Simulation summary

PBE0-D3(BJ)//ωB97X-D3(BJ) run on gaseous Co((CH3)3CNH)(CO)3 (remark: a ground state's spin is unsure) finished: singlet–triplet gap (ES − ET) = 18.6 kJ mol⁻¹
r²SCAN-D4//ωB97X-D3(BJ) run on gaseous RhF3 finished: singlet–triplet gap (ES − ET) = 60.9 kJ mol⁻¹
ωB97M-V//ωB97X-D3(BJ) run on gaseous Ir(SiClF2)Cl2 (remark: the singlet is spin-contaminated, so the true gap may be twice this; strong spin-orbit coupling is left out) finished: singlet–triplet gap (ES − ET) = 18.3 kJ mol⁻¹